Calculated properties

When polar orthorhombic HfO2 (space group 29) with cation-site Y at 6.25% and compensating O vacancies on 1.56% of the O sublattice (ε_biax = -2%, (001) film, one Hf30Y2O63 SQS, monodomain, axes: 1 long, 3 along P (P = 0 in fluorite)) is calculated with r²SCAN (remark: not checked against measurements), the e33 is -0.66 C/m², the e31 is -0.79 C/m², the e32 is -1.39 C/m², the e15 is -0.02 C/m² and the e24 is 0.74 C/m².
When (cyclopentadienyl)tris(dimethylamido)hafnium adsorbed on a full inhibitor layer of 1,2,4-triazole (bound by triazole → C2H3N3*; 3.8 per nm²), less one molecule per cell, on bare Ru(0001) (1.57 nm² cell, gas at 10 Pa) is calculated with transition-state theory on r2SCAN+rVV10 (remark: not checked against measurements; with estimated vibrations), the log10 of the equilibrium fractional coverage of the molecular (non-dissociated) precursor state at 250 °C, ignoring its reactions is -3.2.
We ran transition-state theory on HSE06-D3(BJ)//r2SCAN+rVV10 on MoO2Cl2 adsorbed on a full inhibitor layer of butanal (bound by butanal + H* → C4H9O*; 3.0 per nm²) on hydroxylated monoclinic ZrO2(-111) facet bearing 4.5 bridging OH groups per square nanometer (cell footprint 1.33 nm²) (remark: not checked against measurements; it binds more strongly between the inhibitors; rates may be too high at low temperature; with estimated vibrations) and found that its molecular desorption activation energy from the local Arrhenius slope at 400 °C is 1.43 eV, its lg(k_des/s⁻¹), molecular desorption, T = 250 °C is 4.8, its lg(k_des/s⁻¹), molecular desorption, T = 400 °C is 7.9 and its lg(k_des/s⁻¹), molecular desorption, T = 550 °C is 9.8.
When the aqueous cleavage of the Ga-O bond of Ga(OH)2(H2O)-OGa(OH)2(H2O) (a cluster model of Ga2O3) by two HF (3 further explicit waters, etchant at 1 mol/L, its parts already together, a path on which the metal first binds the new group) is calculated with r2SCAN-D4/SMD//B3LYP-D4 (remark: this method missed its lab check; the change with temperature is unreliable; the metal has fewer neighbors than in many solids, so may react far more easily than its film; the metal may hold too few waters; ωB97M-V's barriers on metals are below measured ones; forms with a further bridge, which can be much lower, were left out), the log10 of the pseudo-first-order Eyring rate constant per bond in s⁻¹ at 80 °C and 1 mol/L preassociated etchant is 6.6.
We ran HSE on He interstitial migration in 4H-carborundum (path: the lowest for long-range travel within one plane, charge 0) (remark: a rival form or path lies close; not checked against measurements) and found that its lowest eigenvalue of the saddle-point elastic dipole tensor relative to the orientation-averaged ground state (positive for lattice expansion) is -4.8 eV, its ΔP_2 (ΔP_1 ≤ ΔP_2 ≤ ΔP_3), principal values of the saddle-point elastic dipole minus the orientation-averaged ground-state dipole, positive = expansive is 5.6 eV and its highest principal value of the activation elastic dipole tensor (saddle point minus orientation-averaged ground state, positive for expansion) is 8.7 eV.
We ran ωB97M-V//r2SCAN+rVV10 on SiH3(NMe2) adsorbed on bare Si0.5Ge0.5(100), with buckled dimers (p(2×2)) (coverage 0.82 per nm², reacted: split into SiH3 (on Ge) and C2H6N (on Si), 1 Si-N bond opened) (remark: the same calculation in r2SCAN+rVV10 missed its lab check; one random arrangement of the alloy; other products may be lower) and found that its reactive chemisorption energy, gas-phase reference (negative = exothermic) is -2.22 eV.
We ran r²SCAN on an O atom (bonded to 3 Ga; 3.00 Å from the defect) at an O vacancy holding one H (charge +1; as H on metal; the missing O was bonded to 1 In and 2 Ga; nearest metals Ga at 1.7 Å, In at 2.2 Å, Ga at 2.4 Å, Ga at 2.7 Å and Ga at 3.5 Å) in a-In-Ga-O (cation ratio In:Ga = 3:1) (remark: not checked against measurements; a learned potential made the glass; without the cell's charged background, about 0.2 eV higher per unit of positive charge; with the core hole its sign may differ) and found that its O 1s binding energy shift without final-state effects, relative to the O average in the defect-free film is 0.40 eV and its O 1s BE shift (initial state only, same atom, defective minus pristine) is 0.10 eV.
When a surface O atom (bonded to Si, and to Ta of the adsorbate; 0.1 Å above the adsorbate-free surface's top heavy atom) beside reacted Ta(NtBu)(NMe2)3 (turned into C10H29N4Ta (with H2 from the slab, on O)) on silanol-terminated SiO2 (α-cristobalite, (101) face) with 4.9 single ≡Si–OH sites per nm² (adsorption density 0.61 nm⁻²) is calculated with r2SCAN ΔSCF on r2SCAN+rVV10 geometries (remark: its lab check passed, but had no case like this; other products may be lower), the O 1s core ionization energy (relative to the vacuum level of the surface with no adsorbate, calibrated using one experimental peak) is 536.70 eV, the ΔE_B(O 1s) relative to the substrate line is -1.27 eV, the initial-state part of BE(O 1s) − BE(substrate O 1s) is -0.44 eV and the O 1s XPS shift due to final-state effects, measured from the substrate's own peak is -0.83 eV.